PBEsol gives Ba<sub>2</sub>F<sub>2</sub>ClI (P4mm) a highest Gamma-point phonon wavenumber of the calculated cell of 307.6 cm⁻¹.
PBEsol predicts that zinc-blende GaSb (F-43m) has a highest Gamma-point phonon wavenumber of the calculated cell of 219.6 cm⁻¹.